Computed values

iron(II) hydrazinium sulfate (P-1, #2) by HSE06 → maximum absolute local magnetic moment on Fe (atomic-sphere integration) 3.50 μB
ZrIr intermetallic (Cmcm, #63) by r2SCAN → absorptive part of the interband relative permittivity at 0.5 eV 35, absorptive part of the interband relative permittivity at 0.75 eV 25, absorptive part of the interband relative permittivity at 1 eV 34, absorptive part of the interband relative permittivity at 1.25 eV 32, absorptive part of the interband relative permittivity at 1.5 eV 25, absorptive part of the interband relative permittivity at 2 eV 22
tantalum gallium carbide (Ta3GaC) (Cmcm, #63) by r2SCAN → Ta 5d electron count per atom (filled states) 3.9, Ta 5d-band center vs. EF (occupied states) -2.99 eV, Ga 4s electron count per atom (filled states) 1.1, Ga 4s-band center vs. EF (occupied states) -7.64 eV, Ga 4p electron count per atom (filled states) 2.5, Ga 4p-band center vs. EF (occupied states) -3.35 eV
NiPdGa2 intermetallic (P21, #4) by r2SCAN → ⟨V_Bader⟩(Ni) 12.8 Å^3, ⟨V_Bader⟩(Pd) 16.6 Å^3, ⟨V_Bader⟩(Ga) 12.4 Å^3
La8GeP3Te4 (R-3m, #166) by r²SCAN+rVV10 → Fermi-level DOS projected onto Te 5p orbitals (per eV per Te atom) 0.074
sodium copper niobium sulfide (NaCu2NbS4) (Ama2, #40) by r²SCAN shifted to the HSE06 gap → refractive index for 589 nm light polarised parallel to the a-axis 2.45, RI at 589 nm (along b) 2.46, c-axis refractive index at 589 nm 2.62
Ba2BiF8 (Imm2) by r2SCAN → bulk modulus divided by modulus of rigidity 2.25, longitudinal wave speed cL 3.73 km s⁻¹, transverse sound velocity 1.97 km s⁻¹, average sound velocity 2.20 km s⁻¹, Debye characteristic temperature 264 K, theoretical minimum κL 0.69 W/(m K)
RhPt3Al2 intermetallic (Pmc21, #26) by r2SCAN → plasma frequency 3.36 eV, root-mean-square Fermi velocity 3.86 ×10⁵ m/s, resistivity–mean free path product (ρλ) 18.6 ×10⁻¹⁶ Ω m², minimum plasma energy ħω_p 2.94 eV, highest plasma frequency ωp in any direction 4.04 eV, product of resistivity and electron mean free path along the most favourable axis 14.2 ×10⁻¹⁶ Ω m²
ZnGaAlTe2Se2 (C2, #5) by r²SCAN+rVV10 shifted to the HSE06 gap → long-wavelength refractive index 2.69, electronic part of the relative permittivity (εel) 7.22, n(589 nm) 2.96, zero-frequency electronic birefringence Δn(0) 0.082, birefringence Δn at 589 nm 0.178, direct absorption onset at α = 1 μm⁻¹ 2.55 eV
YFe5Al7 intermetallic (Imm2, #44) by r2SCAN → NN Fe–Al separation 2.49 angstrom, nearest-neighbour spacing d(Fe–Fe) 2.49 angstrom, NN Y–Al separation 2.92 angstrom
rubidium lanthanum niobium oxide (Rb2LaNb2O7) (Cmcm, #63) by r2SCAN → ⟨V_Bader⟩(Rb) 24.5 Å^3, ⟨V_Bader⟩(La) 17.7 Å^3, ⟨V_Bader⟩(Nb) 9.6 Å^3, ⟨V_Bader⟩(O) 13.7 Å^3
Tl3Pu2ZrS6 (C2/m) by r²SCAN+rVV10 → Tl 6s electron count per atom (filled states) 1.8, Tl 6s-band center vs. EF (occupied states) -5.87 eV, Tl 6p electron count per atom (filled states) 0.9, Pu 6d electron count per atom (filled states) 2.0, Pu 5f electron count per atom (filled states) 5.5, Pu 5f-band center vs. EF (occupied states) -0.94 eV
C12H9MnO3S (P21/m, #11) by r²SCAN+rVV10 shifted to the HSE06 gap → long-wavelength refractive index 1.92, electronic part of the relative permittivity (εel) 3.69, n(589 nm) 2.02, zero-frequency electronic birefringence Δn(0) 0.189, birefringence Δn at 589 nm 0.283, direct absorption onset at α = 1 μm⁻¹ 2.97 eV
calcium nickel hydride (Ca2NiH4) (C2/c, #15) by r²SCAN shifted to the HSE06 gap → computed excess of the optical onset over the energy gap 0.09 eV, direct absorption onset at α = 10 μm⁻¹ 2.55 eV, α_dir(589 nm) 0.00 per μm, η_max of an ideal 0.5 μm thick solar cell (direct transitions only) 16.9 %
barium indium plutonium oxide (Ba3InPu2O9) (P-3m1, #164) by r2SCAN → NN Pu–O separation 2.14 angstrom, NN In–O separation 2.16 angstrom, NN Ba–O separation 2.98 angstrom
thallium nickel platinum oxide (TlNiPtO4) (Imma, #74) by r²SCAN+U → computed band gap with SOC 0.00 eV
sodium cadmium osmium oxide (Na2CdOsO6) (P21/c, #14) by r2SCAN → zz component of the Na electric-field-gradient tensor in its principal axis system -0.70 ×10²¹ V/m², EFG asymmetry (Na) 0.46, Na quadrupolar coupling constant CQ (absolute value) 1.75 MHz, highest NQR transition frequency for Na 0.906 MHz, zz component of the Cd electric-field-gradient tensor in its principal axis system 2.29 ×10²¹ V/m², EFG asymmetry (Cd) 0.92
IrP3O9 (Cc, #9) by r2SCAN → NN P–O separation 1.49 angstrom, NN Ir–O separation 2.02 angstrom
Zr(HPO4)2·H2O (P21/c) by r²SCAN+rVV10 → effective hole mass parallel to b 2.9 m₀, hole eff. mass (10° from a) 45 m₀
barium silver arsenide (BaAg3As2) (C2/m, #12) by r2SCAN → second-order elastic constant C46 4.1 GPa
CaCuScTe3 (Pnma) by r²SCAN+rVV10 → NN Cu–Te separation 2.65 angstrom, NN Sc–Te separation 2.87 angstrom, NN Ca–Te separation 3.16 angstrom
Zr2TiCu (P4/mmm) by r2SCAN → Ti quadrupolar coupling constant CQ (absolute value) 3.07 MHz, highest NQR transition frequency for Ti 0.659 MHz, zz component of the Cu electric-field-gradient tensor in its principal axis system -2.56 ×10²¹ V/m², EFG asymmetry (Cu) 0.00, Cu quadrupolar coupling constant CQ (absolute value) 13.6 MHz, highest NQR transition frequency for Cu 6.81 MHz
TlBi3O4Cl2 (Amm2, #38) by r²SCAN+rVV10 → ⟨V_Bader⟩(Tl) 25.3 Å^3, ⟨V_Bader⟩(Bi) 20.1 Å^3, ⟨V_Bader⟩(O) 13.2 Å^3, ⟨V_Bader⟩(Cl) 28.4 Å^3
Ta3V3Rh2 intermetallic (R32, #155) by r2SCAN → plasma frequency 3.56 eV, root-mean-square Fermi velocity 4.08 ×10⁵ m/s, resistivity–mean free path product (ρλ) 16.3 ×10⁻¹⁶ Ω m², minimum plasma energy ħω_p 3.54 eV, highest plasma frequency ωp in any direction 3.57 eV, product of resistivity and electron mean free path along the most favourable axis 16.2 ×10⁻¹⁶ Ω m²